Simulation summary

We ran PET-OMAD-S (machine-learned potential) on HfZr3Ga4Sb4 (hafnium zirconium gallium antimonide) (I4mm) and found that its frequency of the highest optical mode at Γ in the computed cell is 217.5 cm⁻¹.
We ran sX-LDA on GeSbSe3 (R-3) (+1% uniaxial strain along [1-100], other dimensions held) and found that its calculated minimum direct energy gap is 0.360 eV.
When In4BAs4Sb (R3m) is calculated with optB88-vdW, the electronic density of states near the Fermi level (within about 0.2 eV) is 0.084 states/eV per atom.
We ran HISS on Ti3AuN (titanium gold nitride) (Pm-3m) (+1% (001) biaxial strain) (remark: doubtful: the cells may be in different spin or electronic states, so their differences needn't come from the stated change; without LO-TO splitting) and found that its highest Γ-point phonon frequency is 703 cm⁻¹.
We ran HSE06 hybrid DFT on Mo2P3 (P-6m2) and found that its electronic density of states near the Fermi level (within about 0.2 eV) is 0.157 states/eV per atom.
We ran mBEEF on Al2PAs (Pmc21) (+1.5% axial strain along [100] at fixed cross-section) and found that its energy difference ΔE with respect to the unstrained lattice is 2.313 meV per atom and its σ_uniaxial (tensile > 0) is 2.276 GPa.
When BaSrLaRuO6 (R3) (-1.5% uniaxial strain along [11-20]) is calculated with r²SCAN+rVV10 (remark: not the ground state), the calculated E_gap is 1.04 eV.
We ran DFT-LDA on NiAs-type MgTe (P63/mmc) (+1.5% shear strain between [1-100] and [11-20]) and found that its static dielectric constant is 18.9. Experiment gives unstrained MgTe (β, wurtzite, P63mc) a static permittivity of 6.1.